Calculated properties

| crystal | case | theory | remark | result |
|---|---|---|---|---|
| thermal ALD of TiSi on Si-terminated TiSi(210) (axes b < c < a) from TiCpCl3, then Si2H6 | doses: 10 Pa for 2 s then 100 Pa for 10 s, with 5 s purges | a mean-field microkinetic model on r2SCAN+rVV10//rev-vdW-DF2 (worse than guessing on published processes) | this model missed its lab check; the model has no sink for the precursor's carbon, so any that stays limits growth; some by-products' volatility is assumed; no growth of TiSi, with solid SiC favoured; that may be false, as this functional puts deposition too far uphill | net Si growth per cycle at 100 °C 0.00 atoms/nm²; net Ti growth per cycle at 100 °C 0.00 atoms/nm²; net Si growth per cycle at 200 °C 0.00 atoms/nm²; net Ti growth per cycle at 200 °C 0.00 atoms/nm²; net Si growth per cycle at 300 °C 0.00 atoms/nm²; net Ti growth per cycle at 300 °C 0.00 atoms/nm² |
| TiF<sub>4</sub>/SiCl<sub>4</sub>/H<sub>2</sub> thermal ALD of TiSi<sub>2</sub> on Si/Ti-terminated C54-TiSi<sub>2</sub>(131) (a < b < c axes) | doses: 10 Pa for 2 s then 100 Pa for 10 s then 100 Pa for 10 s, with 5 s purges | a mean-field microkinetic model on r2SCAN+rVV10//rev-vdW-DF2 (worse than guessing on published processes) | this model missed its lab check; some by-products' volatility is assumed; no growth of TiSi2; that may be false, as this functional puts deposition too far uphill; not yet steady; the outcome rests on a by-product's vapour pressure, which is very unsure | net Si growth per cycle at 400 °C 0.0071 atoms/nm²; net Ti growth per cycle at 400 °C 0.00 atoms/nm² |
| thermal ALD of Ti5Si3 on Si/Ti-terminated Ti5Si3(0001) using TiI4, SiH4 and H2 in sequence | doses: 10 Pa for 2 s then 100 Pa for 10 s then 100 Pa for 10 s, with 5 s purges | a mean-field microkinetic model on optB88-vdW//rev-vdW-DF2 (worse than guessing on published processes) | this model missed its lab check; self-limited growth, off the film's composition | net Si growth per cycle at 300 °C 2.0 atoms/nm²; net Ti growth per cycle at 300 °C 0.99 atoms/nm²; net Si growth per cycle at 400 °C 5.6 atoms/nm²; net Ti growth per cycle at 400 °C 2.8 atoms/nm² |